Computed values

Calculations on an O atom (bonded to 3 In and 1 Ga; 2.65 Å from the defect) at an O vacancy with one H 2.2 Å away (charge -1; as H on metal; the missing O was bonded to 4 In; the metals nearest to the vacant site are In at 1.8 Å, In at 2.0 Å, In at 2.4 Å, In at 2.6 Å and In at 3.7 Å) in a-In–Ga–Zn–O with cation ratio In:Ga:Zn = 3:1:1 with LAK on r²SCAN geometries (remark: such values missed their lab check; a learned potential made the glass; it may ionize in a larger cell; metals trap two of the electrons, and in HSE06 such forms are almost never as stable as charge +1; the sign means little, as η is near 1) yield a ¹⁷O quadrupole coupling C_Q (eQV_zz/h) of 2.36 MHz.
Calculations on an O atom (bonded to 2 In and 2 Ga; to 1 In and 2 Ga without the defect; 3.43 Å from the defect) at interstitial H (charge -1; as H on metal; nearest metals Ga at 1.6 Å, In at 2.1 Å, Ga at 2.8 Å, Ga at 2.8 Å and Ga at 2.8 Å) in amorphous oxide of In and Ga in the atomic ratio 1:2 with LAK on r²SCAN geometries (remark: such values missed their lab check; a learned potential made the glass; usually not the lowest form at this charge) yield a ¹⁷O quadrupole coupling C_Q (eQV_zz/h) of 4.05 MHz.